formula & space group & method & result \\
\hline
ZnSrO$_{2}$ & I$\bar{4}$2d & a calculation of effective masses (r²SCAN on HSE06's structure, without spin-orbit coupling) & lowest hole effective mass in any crystal direction 1.09 m₀; largest principal effective mass of holes 3.38 m₀; energy separation between the highest and second-highest valence bands at the VBM k-point 0.71 eV; minimum energy separation to the next conduction band for states near the CBM 2.57 eV; minimum VB1–VB2 splitting over states near the VBM 0.64 eV \\
I-WCu$_{2}$S$_{4}$ & - & a calculation of effective masses (r²SCAN on HSE06+D3's structure, without spin-orbit coupling) & lowest hole effective mass in any crystal direction 1.09 m₀; largest principal effective mass of holes 1.60 m₀; energy separation between the highest and second-highest valence bands at the VBM k-point 0.10 eV; minimum energy separation to the next conduction band for states near the CBM 0.06 eV; minimum VB1–VB2 splitting over states near the VBM 0.00 eV; energy separation between the CBM and the opposite-spin conduction band edge 0.00 eV \\
Cd$_{2}$SrO$_{3}$ & P$\bar{3}$m1 & a calculation of effective masses (r²SCAN on HSE06's structure, without spin-orbit coupling) & lowest hole effective mass in any crystal direction 1.09 m₀; largest principal effective mass of holes 1.61 m₀; energy separation between the highest and second-highest valence bands at the VBM k-point 0.06 eV; minimum energy separation to the next conduction band for states near the CBM 3.30 eV; minimum VB1–VB2 splitting over states near the VBM 0.00 eV \\
ZnCdSeS & Pmm2 & a calculation of effective masses (r²SCAN on HSE06's structure, without spin-orbit coupling) & lowest hole effective mass in any crystal direction 0.23 m₀; largest principal effective mass of holes 4.16 m₀; energy separation between the highest and second-highest valence bands at the VBM k-point 0.14 eV; minimum energy separation to the next conduction band for states near the CBM 2.08 eV; minimum VB1–VB2 splitting over states near the VBM 0.06 eV; r2SCAN mean effective mass m* of the heavier carrier type 0.53 m₀ \\
rock-salt MgSe & Fm$\bar{3}$m & a calculation of effective masses (r²SCAN on HSE06's structure, without spin-orbit coupling) & lowest hole effective mass in any crystal direction 0.83 m₀; largest principal effective mass of holes 0.83 m₀; energy separation between the highest and second-highest valence bands at the VBM k-point 0.00 eV; minimum energy separation to the next conduction band for states near the CBM 2.01 eV; minimum VB1–VB2 splitting over states near the VBM 0.00 eV \\
LuCu3Se2I2 & R3m & a calculation of effective masses (r²SCAN on HSE06's structure, without spin-orbit coupling) & lowest hole effective mass in any crystal direction 0.856 m₀; largest principal effective mass of holes 6.106 m₀; energy separation between the highest and second-highest valence bands at the VBM k-point 0.00 eV \\
TlHS & P2$_{1}$/m & a calculation of effective masses (r²SCAN on HSE06's structure, without spin-orbit coupling) & lowest hole effective mass in any crystal direction 0.38 m₀; largest principal effective mass of holes 1.14 m₀; energy separation between the highest and second-highest valence bands at the VBM k-point 0.28 eV; minimum energy separation to the next conduction band for states near the CBM 0.35 eV; minimum VB1–VB2 splitting over states near the VBM 0.08 eV \\
TlKSe$_{2}$ & I$\bar{4}$2d & r2SCAN & lowest hole effective mass in any crystal direction 0.38 m₀; largest principal effective mass of holes 1.21 m₀; hole DOS mass 0.76 m₀; energy separation between the highest and second-highest valence bands at the VBM k-point 0.76 eV; minimum VB1–VB2 splitting over states near the VBM 0.68 eV; absolute VBM offset between spin channels 0.00 eV \\
SnHfO$_{3}$ & R$\bar{3}$ & a calculation of effective masses (r²SCAN on HSE06's structure, without spin-orbit coupling) & lowest hole effective mass in any crystal direction 0.56 m₀; largest principal effective mass of holes 0.72 m₀; energy separation between the highest and second-highest valence bands at the VBM k-point 2.04 eV; minimum energy separation to the next conduction band for states near the CBM 0.13 eV; minimum VB1–VB2 splitting over states near the VBM 1.82 eV; energy separation between the CBM and the opposite-spin conduction band edge 0.00 eV \\
LiGe$_{2}$BrCl$_{2}$ & P$\bar{3}$m1 & r²SCAN+D4 & lowest hole effective mass in any crystal direction 0.44 m₀; energy separation between the highest and second-highest valence bands at the VBM k-point 0.00 eV; average in-plane electron effective mass 0.05 m₀ \\
KLaO2 & R-3m & a calculation of effective masses (r²SCAN on HSE06's structure, without spin-orbit coupling) & lowest hole effective mass in any crystal direction 2.30 m₀; largest principal effective mass of holes 8.73 m₀; energy separation between the highest and second-highest valence bands at the VBM k-point 0.02 eV; minimum energy separation to the next conduction band for states near the CBM 1.43 eV; minimum VB1–VB2 splitting over states near the VBM 0.00 eV \\
Zr$_{2}$In$_{7}$Se$_{6}$Cl$_{9}$ & P$\bar{6}$ & a calculation of effective masses (r²SCAN on HSE06+D3's structure, without spin-orbit coupling) & lowest hole effective mass in any crystal direction 5.02 m₀; energy separation between the highest and second-highest valence bands at the VBM k-point 0.75 eV; minimum energy separation to the next conduction band for states near the CBM 0.08 eV; minimum VB1–VB2 splitting over states near the VBM 0.38 eV; energy separation between the CBM and the opposite-spin conduction band edge 0.00 eV; absolute VBM offset between spin channels 0.00 eV \\